DFT results

compound  symmetry  case  method  remark  result
AgIn3Sn2S8  R3m  Te substituting for S (next to 1 Ag, 2 In and 1 Sn), 1 in 16  r²SCAN  -  density of states within about 0.4 eV of the Fermi energy 0.088 states/eV per atom
SrGa5  P6/mmm  (11-20) surface, 11.4 Å film  DFT-LDA  doubtful: it includes the strain energy of another functional's geometry  specific surface energy 0.78 J/m2